Computed values

free-standing (10-11) film of 8 cation layers cut from hexagonal (P-3m1) La2O3, orientation given in the axes of a 3.9 × 3.9 × 6.1 Å cell, both faces clean; r2SCAN+rVV10 (remark: not checked against measurements); σ_surf along the 3.93 Å cell vector (tension-positive convention): -3.62 N/m; diagonal component of the surface stress tensor perpendicular to the 3.93 Å lattice vector (tension taken as positive): 0.99 N/m; absolute value of the shear surface stress τ_xy with x parallel to the 3.93 Å lattice vector: 0.01 N/m